{"compound": "Yb-Pd-Pt compound YbPd4Pt", "space_group": "Cmmm", "method": "r2SCAN", "remark": "doubtful: the cell and its end members may not have kept one structure", "energy of mixing from YbPt5 and YbPd5 in the P6/mmm structure [meV/atom]": -15.86}